Simulation summary

ligand redistribution SiF4(g) + SiH2I2(g) → SiF3I(g) + SiH2FI(g) | PBE0-D3(BJ)//ωB97X-D3(BJ) (remark: not checked against measurements) | Δ‡H at 298 K (singlet PES, referenced to separated reactants) 158.8 kJ/mol
Y on Ni's site in amorphous Ni55W45, mean over sites | RPBE on r2SCAN geometries (remark: not checked against measurements; a learned potential made the glass; some hops differ from the host atom's; only 1 site gave a value; sites were chosen for an easy hop of the host's atom) | vacancy binding energy, Eb, with a neighbouring Ni vacancy (positive if attractive) -0.27 eV
Al3Hf (I4/mmm), free-standing 0.23 nm thick (112) film, D022 structure, 1 atomic layer, 300 K, current along [11-1] | r²SCAN (remark: not checked against measurements; the relaxation wasn't fully converged; magnetic here, unlike the bulk, perhaps spuriously; functionals differ widely on its moments) | Sharvin conductance per width GSh/W at a Fermi-level offset of -0.2 eV 2.89 G₀/nm | Sharvin conductance per width GSh/W at a Fermi-level offset of -0.1 eV 2.63 G₀/nm | Sharvin conductance per width GSh/W at a Fermi-level offset of +0.1 eV 2.75 G₀/nm | Sharvin conductance per width GSh/W at a Fermi-level offset of +0.2 eV 2.62 G₀/nm
4H-SiC (P63mc), Ga on Si's site next to S on C's site, 4H polytype, charge 0, spin 1/2, on the hexagonal site of C and the hexagonal site of Si, about C1 symmetry, nucleus: Ga with 3 C at 1.94 to 1.95 Å and 1 S at 2.28 Å, part of the defect, 3.63 Å from the atom with the most spin | DD-PBE0 on HSE06 geometries (remark: may not be the lowest state of this charge; the cell is far too small for this state; sensitive to the k-mesh; rough, as it's sensitive to the k-mesh; the isotropic part lacks core polarization) | A_iso(⁶⁹Ga) 4.58 MHz | ⁶⁹Ga anisotropic hyperfine parameter b (A∥ = a + 2b) -0.16 MHz
hydroxylated β-Ga2O3(010) surface with 5.8 terminal and 5.8 bridging OH groups per nm², O atom (in C2H6GaO3; bonded to 2 O; accepting an H bond from O) of the adsorbed product of the step O-GaMe2* + O3 → O-GaMe(OOOMe)* (earlier: GaMe3 binds at O-H and loses Me as CH4), areal coverage of 0.73 per square nanometer | r2SCAN+rVV10 (remark: the product may have lower forms) | shortest O–O bond 1.41 Å | maximum O–O bond length 1.47 Å | accepted H-bond length (H···acceptor, O donor) 2.09 Å | height h above the top non-H atom of the adsorbate-free slab 0.5 Å
amorphous InGaZnO4 with a low mass density of 5.53 g cm⁻³, O atom (neighbours Zn at 1.91 Å (which has 3 O), Ga at 1.93 Å (4 O), Zn at 2.12 Å (4 O), In at 2.26 Å (5 O); 2.48 Å from the defect) at an O vacancy (charge +2; the missing O was bonded to 2 In and 1 Zn; nearest metals In at 2.2 Å, In at 2.4 Å, Zn at 2.6 Å, Zn at 3.7 Å and Zn at 3.7 Å), 1 eV line broadening, absolute energy scale set by the measured peak of ZnO | LAK with a full core hole on r2SCAN geometries (remark: such values missed their lab check; a learned potential made the glass) | X-ray absorption onset E_onset at the O K edge (0.25 Mb criterion) 531.95 eV | intensity-weighted mean energy of the O K-edge absorption (528–548 eV) 538.21 eV | oxygen K-edge absorption peak energy (1st of 2 peaks) 535.0 eV | energy of the 2nd of 2 peaks in the O K-edge XANES 539.1 eV
α-gallium mononitride, Li atom occupying a Ga lattice site complexed with a Sc atom occupying a Ga lattice site, charge 0, spin 1, about Cs symmetry, nucleus: N with 3 Ga at 1.94 to 1.96 Å and 1 Li at 2.22 Å, with the most spin, mean of 2 alike | HSE06 | atomic p spin population ρp (PAW sphere) 0.502 electrons
Si(110), with one H on each top Si atom, then modified (added H: 3.2 per nm²), recoil ejection of SiH3 from the surface, kick along the outward normal to the group SiH3 as a whole, which has 1 Si-Si bond to the surface and whose Si lies 0.91 Å below the highest atom, 1.25 nm² cell at 0 K, one trajectory after a recoil of 4.1 eV | r2SCAN molecular dynamics | SiH3 center-of-mass kinetic energy along the surface normal at 11.77 fs 3.38 eV | SiH3 center-of-mass kinetic energy along the surface normal at 22.05 fs 2.53 eV | SiH3 center-of-mass kinetic energy along the surface normal at 37.46 fs 1.56 eV | SiH3 center-of-mass kinetic energy along the surface normal at 55.54 fs 0.83 eV | SiH3 center-of-mass kinetic energy along the surface normal at 79.74 fs 0.45 eV
wurtzite aluminium nitride (P63mc), Ca atom occupying an Al lattice site, charge 0, spin 1/2, about Cs symmetry, nucleus: Ca with 5 N at 2.18 to 2.91 Å, part of the defect, 2.22 Å from the atom with the most spin | r2SCAN on HSE06 geometries | ⁴³Ca quadrupolar coupling constant CQ -3.75 MHz | site spin magnetisation (Voronoi-cell integration) 0.046 electrons
wet-etch step in which aqueous OH⁻ and N(CH3)4⁺ together break the Ge-Si bond of the SiGe model GeH3-SiH3, microsolvated by 3 additional H2O, c(preassociated etchant) = 1 mol/L, direct path without an adduct | LC-ωPBE-D3(BJ)/SMD//B3LYP-D4 (remark: this method missed its lab check; ωB97M-V's barriers for Ge and SiGe are far above those from measured etch rates) | Gibbs free energy barrier at 25 °C (largest rise from the reactants or any preceding minimum) 116.9 kJ/mol | log10 of the reaction rate per bond in 1/s from the Eyring equation at 25 °C with the preassociated etchant complex at 1 M -7.7
CH3 precursor or reactant on an unpassivated monoclinic ZrO2(-111) surface, 0.75 intact molecules per nm² | r2SCAN+rVV10 | surface distortion energy 0.03 eV | adsorbate distortion energy 0.01 eV | interaction energy of the strained adsorbate and surface in the distortion/interaction analysis -0.52 eV | nonlocal correlation contribution to the adsorption energy (dispersion) -0.14 eV | ΔZPE_ads 0.08 eV | highest harmonic ν̃ of the adsorbate 3261 cm^-1
the 180° domain wall on (10-10) in wurtzite Al0.667Ca0.167Hf0.167N, the zigzag inversion boundary IDB*, one random arrangement of 216 sites | r2SCAN+rVV10 | average bond length of Al in the domain interior 1.923 Å | average bond length of Ca in the domain interior 2.314 Å | average bond length of Hf in the domain interior 2.069 Å | mean Al bond length at the domain wall 1.917 Å | mean Ca bond length at the domain wall 2.303 Å | mean Hf bond length at the domain wall 2.061 Å
h-boron nitride, Mg atom occupying a B lattice site, at the measured lattice, charge +1, spin 1, about C3v symmetry, nucleus: B with 3 N at 1.43 to 1.45 Å, 1.43 Å from the atom with the most spin, mean of 6 alike | DD-PBE0 on HSE06 geometries | ¹¹B Fermi contact term A_iso -5.65 MHz | ¹¹B anisotropic hyperfine constant b (A∥ = a + 2b) 2.23 MHz | boron-11 quadrupole coupling constant (QCC) 3.73 MHz | site spin magnetisation (Voronoi-cell integration) 0.006 electrons
GaAl7N8 (Cm), Nb atom occupying a Ga lattice site, ordered alloy | HSE06 | most positive thermodynamically stable charge state 2 e | q_min (lowest stable charge state) -1 e
aqueous Si-N bond-breaking etch reaction between two HF molecules and the Si(OH)3-NHSi(OH)3 cluster model of SiN_x, associative reaction path, 1 M etchant as a preformed complex, 3 added explicit waters | LC-ωPBE-D3(BJ)/SMD//B3LYP-D4 (remark: this method missed its lab check; ωB97M-V's Si-N barriers are far below those from measured etch rates) | Gibbs free energy barrier at 25 °C (largest rise from the reactants or any preceding minimum) 37.8 kJ/mol | log10 of the reaction rate per bond in 1/s from the Eyring equation at 25 °C with the preassociated etchant complex at 1 M 6.2
originally bare cubic-phase TaN(100) in which 2.6 N per nm² were replaced by 3 F apiece, removal of one surface atom as TaF(g), A = 0.77 nm² per surface cell | r2SCAN+rVV10 (remark: not checked against measurements; an upper bound; its electronic state is in doubt; r2SCAN+rVV10's magnetism here may be an artefact; the starting surface has a lower form) | E_removal (easiest site found, any ligands from the surface) 8.53 eV
Ir (iridium) (Fm-3m), C in an interstitial position complexed with a single vacancy | r²SCAN | Ω_rel (supercell size: 216 sites) 1.8 Å^3 | nearest defect atom–Ir distance 1.99 Å | C defect to vacant-site-center distance 1.85 Å | Bader charge of the C defect atom -0.59 e
cubic diamond (carbon), N at a substitutional site complexed with N at a substitutional site, charge 0, D3d symmetry, atom: one of the defect's two N, with 3 C as neighbours | r²SCAN | on-site force constant along the stiffest axis (all other atoms fixed) 52.4 eV/Å² | on-site force constant along the intermediate principal axis (all other atoms fixed) 51.2 eV/Å² | minimum principal value of the onsite force-constant tensor Φii (all other atoms clamped) 29.7 eV/Å²
first intermediate species in the mechanism by which OH⁻ splits the Si–Ge linkage of Si(SiH3)2(OH)–GeH3 (a molecular cluster model of SiGe) in water, 3 further explicit waters, etchant at 1 mol/L, associative path; at this point: adduct | B3LYP-D4/C-PCM | Si(central)–Ge(leaving) bond length 2.925 Å
RhSi (P213), cleavage on the (110) plane, B20 structure | r²SCAN (remark: this method missed its lab check; leaves out plastic flow and lattice trapping) | Griffith K_Ic for the least tough crack-front direction 0.96 MPa m^0.5 | Griffith fracture toughness K_Ic (max. over crack front orientations) 0.97 MPa m^0.5
o-phase Hf0.5Zr0.5O2 MIM stack (TiN(111) electrodes, O excess of 5.6 atoms nm⁻²), O atom (bonded to 3 Ti at 2.18 to 2.19 Å and 2 Zr at 2.27 to 2.36 Å; 2.9 Å from the defect's centre; 1.3 Å outside the electrode's outer plane that the polarization points away from) at H on O's site (1.2 Å outside the electrode's outer plane that the polarization points away from) in a stack | PBEsol ΔSCF on r2SCAN geometries (remark: atoms' shifts narrowly missed their lab check; one small model of the interface; the oxide has a head-to-head domain wall; the oxide's binding energies are probably too high) | O 1s core-electron binding energy (CEBE) from the Fermi level, with one-line calibration to experiment 531.49 eV
VN (vanadium(III) nitride) (P-6m2), Sn in solid solution, element-rich limits at μi = μi(pure element) or where a vacancy formation energy reaches zero, other compounds neglected | RPBE on r2SCAN geometries (remark: the same calculation in r2SCAN missed its lab check; this route is in doubt) | activation energy for V-vacancy-mediated diffusion at equilibrium under V-rich conditions, referenced to the most stable site 5.95 eV | activation energy for N-vacancy-mediated diffusion at equilibrium under V-rich conditions, referenced to the most stable site 6.87 eV | activation energy for V-vacancy-mediated diffusion at equilibrium under N-rich conditions, referenced to the most stable site 4.00 eV | activation energy for N-vacancy-mediated diffusion at equilibrium under N-rich conditions, referenced to the most stable site 12.71 eV
hafnon (hafnium(IV) silicate), La atom occupying a Hf lattice site, charge +1, spin 1, about C1 symmetry, nucleus: O with 1 Si at 1.66 Å and 2 Hf at 2.19 to 2.29 Å, 2.25 Å from the atom with the most spin | r2SCAN on HSE06 geometries (remark: the defect's images may have set the spin's place; in a test radical the isotropic part was over 25% off the all-electron value) | ¹⁷O A_iso -32.3 MHz | ¹⁷O anisotropic hfi parameter (A∥ − a)/2 -27.5 MHz
reaction of SiHCl2OH with H2O to form SiCl2(OH)2 and H2 in the gas phase | CCSD(T)//ωB97X-D3(BJ) (remark: the same calculation in ωB97M-V missed its lab check on activation energies) | Δ‡H at 298 K (singlet PES, referenced to separated reactants) 139.5 kJ/mol